formula & symmetry & method & formation enthalpy [eV atom⁻¹] \\
\hline
Mo$_{3}$NbTa$_{3}$W & Cmm2 & AM05 & -0.1 \\